DFT results

- ordered ZnS₀.₅Se₀.₅ (P3m1, #156), +2.25% strain applied along the [0001] axis: r2SCAN energy relative to the unstrained structure 3.852 meV atom⁻¹, axial stress under uniaxial loading (tensile positive) 2.657 GPa
- NiPtCo₂ (I4/mmm, #139), biaxially strained by -3% in the (100) plane, cell otherwise fixed: PET-OMat-S (machine-learned potential) energy relative to the unstrained structure 18.64 meV atom⁻¹, avg. in-plane stress (+ = tension) -8.229 GPa
- Sn₃Pb₃S₄Se₂ (P3m1, #156), +1% strain applied along the [0001] axis: PET-OMat-S (machine-learned potential) energy relative to the unstrained structure 0.590 meV atom⁻¹, axial stress under uniaxial loading (tensile positive) 0.346 GPa
- GaInS₃ (Cmc2₁, #36), -1% strain applied along the [100] axis: rVV10 energy relative to the unstrained structure 0.636 meV atom⁻¹, axial stress under uniaxial loading (tensile positive) -0.888 GPa